{"compound": "gas-phase dissociative ionization e⁻ + SiCl3(OPh) → SiCl2(OPh)⁺ + Cl + 2 e⁻", "method": "r2SCAN-D4//ωB97X-D3(BJ)", "remark": "not checked against measurements", "0 K thermochemical threshold energy [eV]": 12.03}
{"compound": "reaction Ni(CO)(g) + e⁻ → Ni⁻(g) + CO(g)", "method": "CCSD(T)//ωB97X-D3(BJ)", "remark": "not checked against measurements; some of this molecule's thresholds have a large triples correction", "0 K thermochemical threshold energy [eV]": 0.83}
{"compound": "electron-induced dipolar dissociation of gaseous SnH3(NiPr2) into H⁻ and SnH2(NiPr2)⁺", "method": "r2SCAN-D4//ωB97X-D3(BJ)", "remark": "not checked against measurements", "0 K thermochemical threshold energy [eV]": 8.56}
{"compound": "the gas-phase dissociative ionization e⁻ + FeBr(CO)2 → Fe(CO)2⁺ + Br + 2 e⁻", "method": "B2GP-PLYP-D3(BJ)//ωB97X-D3(BJ)", "remark": "not checked against measurements; a ground state's spin is unsure; spin-contaminated", "0 K thermochemical threshold energy [eV]": 9.79}
{"compound": "gas-phase dissociative ionization e⁻ + Hf(tBu)Cl3 → HfCl3 + tBu⁺ + 2 e⁻", "method": "PBE0-D3(BJ)//ωB97X-D3(BJ)", "remark": "not checked against measurements", "0 K thermochemical threshold energy [eV]": 9.60}
{"compound": "dissociative electron attachment to gas-phase ReH3 yielding H⁻ and ReH2", "method": "CCSD(T)//ωB97X-D3(BJ)", "remark": "not checked against measurements; a ground state's spin is unsure", "0 K thermochemical threshold energy [eV]": 1.84}
{"compound": "electron-induced dipolar dissociation of gaseous MnBr(CO)2 into Br⁻ and Mn(CO)2⁺", "method": "ωB97M-V//ωB97X-D3(BJ)", "remark": "not checked against measurements", "0 K thermochemical threshold energy [eV]": 6.80}
{"compound": "the gas-phase dissociative ionization e⁻ + HfCl(NMe2)2 → Hf(NMe2)2⁺ + Cl + 2 e⁻", "method": "ωB97M-V//ωB97X-D3(BJ)", "remark": "not checked against measurements", "0 K thermochemical threshold energy [eV]": 11.01}
{"compound": "gas-phase ion-pair formation e⁻ + Rh(thd)(CO) → Rh(thd)⁻ + CO⁺ + e⁻", "system": "thd: 2,2,6,6-tetramethyl-3,5-heptanedionato", "method": "B2GP-PLYP-D3(BJ)//ωB97X-D3(BJ)", "remark": "not checked against measurements; a ground state's spin is unsure", "0 K thermochemical threshold energy [eV]": 15.99}
{"compound": "the gas-phase dissociative electron attachment e⁻ + TiFCl → TiF⁻ + Cl", "method": "ωB97M-V//ωB97X-D3(BJ)", "remark": "not checked against measurements", "0 K thermochemical threshold energy [eV]": 4.00}
{"compound": "the gas-phase dissociative electron attachment e⁻ + TiCp(NMe2) → TiCp⁻ + NMe2", "method": "B2GP-PLYP-D3(BJ)//ωB97X-D3(BJ)", "remark": "not checked against measurements; a ground state's spin is unsure", "0 K thermochemical threshold energy [eV]": 3.26}
{"compound": "the gas-phase dissociative electron attachment e⁻ + Ga(O2CH)3 → Ga(O2CH)2⁻ (rearranged) + O2CH", "method": "B2GP-PLYP-D3(BJ)//ωB97X-D3(BJ)", "remark": "not checked against measurements", "0 K thermochemical threshold energy [eV]": 2.15}
{"compound": "gas-phase formation of a rearranged OCH2CF3⁺ ion via e⁻ + ZnCl(OCH2CF3) → ZnCl + OCH2CF3⁺ + 2e⁻", "method": "ωB97M-V//ωB97X-D3(BJ)", "remark": "not checked against measurements", "0 K thermochemical threshold energy [eV]": 11.50}
{"compound": "the gas-phase dissociative ionization e⁻ + SnMe2 → SnMe⁺ + CH3 + 2 e⁻", "method": "r2SCAN-D4//ωB97X-D3(BJ)", "remark": "not checked against measurements", "0 K thermochemical threshold energy [eV]": 9.03}
{"compound": "gas-phase dissociative electron attachment e⁻ + SiMe(NCO) → Si(NCO)⁻ + CH3", "method": "CCSD(T)//ωB97X-D3(BJ)", "remark": "not checked against measurements", "0 K thermochemical threshold energy [eV]": 1.82}
{"compound": "gas-phase dissociative electron attachment e⁻ + Zr(CF3)(OMe)3 → Zr(OMe)3⁻ + CF3", "method": "ωB97M-V//ωB97X-D3(BJ)", "remark": "not checked against measurements", "0 K thermochemical threshold energy [eV]": 3.08}
{"compound": "gas-phase dissociative ionization e⁻ + SnEtCl → SnEt⁺ + Cl + 2 e⁻", "method": "r2SCAN-D4//ωB97X-D3(BJ)", "remark": "not checked against measurements", "0 K thermochemical threshold energy [eV]": 10.81}
{"compound": "gas-phase DEA reaction e⁻ + CrCl → Cr + Cl⁻", "method": "r2SCAN-D4//ωB97X-D3(BJ)", "remark": "not checked against measurements", "0 K thermochemical threshold energy [eV]": 0.27}
{"compound": "gas-phase dissociative ionization e⁻ + SeH(tBu) → SeH⁺ + tBu + 2 e⁻", "method": "B2GP-PLYP-D3(BJ)//ωB97X-D3(BJ)", "remark": "not checked against measurements", "0 K thermochemical threshold energy [eV]": 12.21}
{"compound": "electron-induced dipolar dissociation of gaseous SiH2I into H⁻ and SiHI⁺", "method": "B2GP-PLYP-D3(BJ)//ωB97X-D3(BJ)", "remark": "not checked against measurements", "0 K thermochemical threshold energy [eV]": 10.63}
{"compound": "the gas-phase dissociative ionization e⁻ + ZrF2Cl → ZrFCl + F⁺ + 2 e⁻", "method": "r2SCAN-D4//ωB97X-D3(BJ)", "remark": "not checked against measurements", "0 K thermochemical threshold energy [eV]": 24.41}
{"compound": "the gas-phase dissociative ionization e⁻ + SiF3(SH) → SiF3⁺ + SH + 2 e⁻", "method": "B2GP-PLYP-D3(BJ)//ωB97X-D3(BJ)", "remark": "not checked against measurements", "0 K thermochemical threshold energy [eV]": 13.16}
{"compound": "ionizing electron–Co(CO)(NO)(PF3) collision in the gas phase that yields the Co(CO)(NO) cation, a neutral PF3 fragment and 2 free electrons", "method": "ωB97M-V//ωB97X-D3(BJ)", "remark": "not checked against measurements; spin-contaminated", "0 K thermochemical threshold energy [eV]": 8.33}
{"compound": "gas-phase dissociative electron attachment e⁻ + c-C5HF7 → C5HF6 (SMILES F[C]1C(F)=CC(F)(F)C1(F)F) + F⁻", "system": "parent molecule: 1,3,3,4,4,5,5-heptafluorocyclopentene", "method": "r2SCAN-D4//ωB97X-D3(BJ)", "remark": "not checked against measurements", "0 K thermochemical threshold energy [eV]": 0.99}
{"compound": "the gas-phase dissociative electron attachment e⁻ + Ga(CF3)3 → Ga(CF3)2⁻ + CF3", "method": "PBE0-D3(BJ)//ωB97X-D3(BJ)", "remark": "not checked against measurements", "0 K thermochemical threshold energy [eV]": 0.13}
{"compound": "gas-phase dissociative ionization e⁻ + SeMe(NCO) → Se(NCO) + CH3⁺ + 2 e⁻", "method": "ωB97M-V//ωB97X-D3(BJ)", "remark": "not checked against measurements", "0 K thermochemical threshold energy [eV]": 12.31}
{"compound": "dissociative electron attachment to gas-phase RhOCl2 yielding O⁻ and RhCl2", "method": "ωB97M-V//ωB97X-D3(BJ)", "remark": "not checked against measurements; unsure, as CCSD(T) disagrees", "0 K thermochemical threshold energy [eV]": 1.65}
{"compound": "IrBr3 + Br⁺ + 2e⁻ channel in the electron ionization of gas-phase IrBr4", "method": "ωB97M-V//ωB97X-D3(BJ)", "remark": "not checked against measurements; a ground state's spin is unsure", "0 K thermochemical threshold energy [eV]": 13.38}
{"compound": "dissociative ionization of gas-phase SiCl2(OH)2 by electron impact to give SiCl(OH)2⁺ + Cl + 2e⁻", "method": "PBE0-D3(BJ)//ωB97X-D3(BJ)", "remark": "not checked against measurements", "0 K thermochemical threshold energy [eV]": 12.05}
{"compound": "dissociative electron attachment to gas-phase RhCl2Br yielding Br⁻ and RhCl2", "method": "r2SCAN-D4//ωB97X-D3(BJ)", "remark": "not checked against measurements; a ground state's spin is unsure", "0 K thermochemical threshold energy [eV]": -1.43}
{"compound": "the gas-phase ion-pair formation e⁻ + AuMe(N2) → AuMe⁻ + N2⁺ + e⁻", "method": "CCSD(T)//ωB97X-D3(BJ)", "remark": "not checked against measurements", "0 K thermochemical threshold energy [eV]": 15.50}
{"compound": "the gas-phase dissociative ionization e⁻ + N2H4 → NH2⁺ + NH2 + 2 e⁻", "system": "parent molecule: hydrazine", "method": "r2SCAN-D4//ωB97X-D3(BJ)", "0 K thermochemical threshold energy [eV]": 13.52}